According to r²SCAN, TiNb6Mo3 (space group C2/m) has a net magnetization of 0.0 Bohr magnetons per atom.

At the r²SCAN level, the (1-10) Ba3SrSb2O9 surface (space group P-1) shows a surface energy per unit area of 1.0 J/m².